Computed values

We ran HSE06-D3(BJ)//r2SCAN+rVV10 on the reaction Si-H* + SiHCl3 → Si-Cl* + SiH2Cl2 on Si(100)-2×1:H, with a single H on every dimer atom (in-plane cell area 1.18 nm²) (remark: r2SCAN+rVV10 missed its lab check on barriers) and found that its E_a from the adsorbed state is 1.55 eV and its apparent barrier (transition state vs. separated reactants) is 1.10 eV.
When the reaction O-H* + CoCp2 → O-Co(C5H5)* + CpH (CoCp2 = bis(cyclopentadienyl)cobalt) on amorphous SiO2 surface with an OH density of 4.1 nm⁻² (in-plane cell area 1.45 nm²) is calculated with r2SCAN+rVV10 (remark: this method missed its lab check on barriers; a spin crossing wasn't calculated; one patch of a glass that a learned potential made; other bonds change too; the slab has a lower form), the E_a from the adsorbed state is 0.92 eV and the apparent barrier (transition state vs. separated reactants) is 0.02 eV.
When the reaction SiCl3* + H* → SiCl2* + HCl(g) (elimination from an adsorbed fragment; the group's Cl leaves with the other site's H, and its Si atom bonds to that site) at two bonded surface atoms (Ge-SiCl3 and Ge-H) on otherwise saturated H/Si(110) surface (A_cell = 1.25 nm²) is calculated with RPBE//r2SCAN+rVV10 (remark: not checked against measurements; the saddle may be that of another motion), the activation energy is 2.23 eV and the E_a,rev (from adsorbed products) is 0.33 eV.
We ran r2SCAN on r2SCAN+rVV10 geometries on the reaction Al-O + NH3 → Al-NH2 + H-O of one molecule with one Al-O bond in amorphous Al2O3 (at one 1.88 Å bond picked for a low transition state, with the attacked Al bonded to 5 O, and the leaving O to 3 Al at angles of 94° and 131° to the bond) (remark: barely checked against measurements; a learned potential made the glass; other bonds change too; probably about 0.2 eV too low, to judge by coupled cluster on molecules; the search is unsure in glasses with a metal; includes the molecule's move from another atom, where it may react more easily; the attacked bond doesn't fully break) and found that its activation energy relative to the molecule's lowest-energy state next to the bond is 1.21 eV.